Simulation summary

compound	space group	system	theory	remark	result
auricupride (AuCu3)	-	-	WC	-	electronic density of states near the Fermi level (within about 0.4 eV) 0.285 states/eV per atom
YCu4Ga8	C2/m	Au substituting for Cu, 1 in 8	HSE03	-	electronic density of states near the Fermi level (within about 0.4 eV) 0.264 states/eV per atom
CaInGe	P6_3/mmc	-	r2SCAN+SOC	-	electronic density of states near the Fermi level (within about 0.4 eV) 0.190 states/eV per atom
MnCo2Ga8	Cmmm	-	HSE06	-	electronic density of states near the Fermi level (within about 0.4 eV) 0.316 states/eV per atom; spin polarization around the Fermi energy 6.30 %; largest on-site spin moment 3.245 Bohr magnetons
CaNiAgGe	P4/nmm	gallium replacing germanium, 1 of 8 replaced	LDA	-	electronic density of states near the Fermi level (within about 0.4 eV) 0.599 states/eV per atom
CaLaPt4	F-43m	-	HSE06	-	electronic density of states near the Fermi level (within about 0.4 eV) 0.510 states/eV per atom
Sc2Ni2GaSi	C2/m	-	PBEsol	-	electronic density of states near the Fermi level (within about 0.4 eV) 0.732 states/eV per atom; formation energy referenced to the Imma phases of ScNiGa and ScNiSi 8.529 meV/atom
LaAg3Zn2	P6_3/mmc	-	r2SCAN-L	-	electronic density of states near the Fermi level (within about 0.4 eV) 0.496 states/eV per atom
WMo3P6As2	Cm	tin replacing phosphorus (site 2 of 6), 1 of 18 replaced	optB88-vdW	-	electronic density of states near the Fermi level (within about 0.4 eV) 0.243 states/eV per atom
WMo2VSe8	P3m1	-	PBEsol	-	electronic density of states near the Fermi level (within about 0.4 eV) 0.172 states/eV per atom; spin polarization around the Fermi energy -11.62 %; largest on-site spin moment 1.086 Bohr magnetons
ZrTa2MoS8	Pmm2	-	vdW-DF-C09	doubtful: a missing or small moment may come from starting with too little spin, or none	electronic density of states near the Fermi level (within about 0.4 eV) 0.508 states/eV per atom; largest on-site spin moment 0.001 Bohr magnetons
La2Pd4InGe3	P-4m2	neutral palladium-on-germanium antisite (4-fold site), 30-atom simulation cell	r2SCAN+SOC	-	electronic density of states near the Fermi level (within about 0.4 eV) 0.598 states/eV per atom
V4ZnGeC2	P-6m2	-	mBEEF	-	electronic density of states near the Fermi level (within about 0.4 eV) 0.656 states/eV per atom
ScVF6	Fm-3m	neutral scandium self-interstitial, 32-atom simulation cell	r2SCAN	doubtful: the run may have ended in a false, metastable or unconverged electronic or spin state	electronic density of states near the Fermi level (within about 0.4 eV) 0.478 states/eV per atom; spin polarization around the Fermi energy 99.85 %
MgWRh6	P4/mmm	aluminum replacing magnesium, 1 of 4 replaced	r2SCAN	-	electronic density of states near the Fermi level (within about 0.4 eV) 0.760 states/eV per atom
Ir4Mg2CdSi	Fmm2	-	HSE06	-	electronic density of states near the Fermi level (within about 0.4 eV) 0.246 states/eV per atom; formation energy referenced to the I4/mmm phases of Ir4Cd3Si and Ir4Mg3Si -30.75 meV/atom
MnIr3	P-6m2	Mo substituting for Mn, 1 in 9	mTASK	-	electronic density of states near the Fermi level (within about 0.4 eV) 0.860 states/eV per atom
TaPd	P4/nmm	gallium replacing tantalum, 1 of 16 replaced	r2SCAN+SOC	-	electronic density of states near the Fermi level (within about 0.4 eV) 0.478 states/eV per atom
Ag6Cu	I4/mmm	cadmium replacing silver (site 1 of 3), 1 of 30 replaced	r2SCAN+SOC	-	electronic density of states near the Fermi level (within about 0.4 eV) 0.264 states/eV per atom
La2RuAgC	P4/mmm	neutral lanthanum self-interstitial, 30-atom simulation cell	r2SCAN+SOC	-	electronic density of states near the Fermi level (within about 0.4 eV) 0.584 states/eV per atom
IrAu2Zn6	C2/m	-	r2SCAN	-	electronic density of states near the Fermi level (within about 0.4 eV) 0.250 states/eV per atom
Ba6Os2N6O	R-3	-	r2SCAN+D3(BJ)	-	electronic density of states near the Fermi level (within about 0.4 eV) 0.331 states/eV per atom; spin polarization around the Fermi energy 61.62 %; largest on-site spin moment 0.458 Bohr magnetons
Ba3Sr3Ca	P63/m	Na substituting for Ca, 25% Na	HISS	-	electronic density of states near the Fermi level (within about 0.4 eV) 1.204 states/eV per atom
Au2AgAlTe4	I-42m	neutral gold-on-tellurium antisite, 32-atom simulation cell	HSE06	-	electronic density of states near the Fermi level (within about 0.4 eV) 0.463 states/eV per atom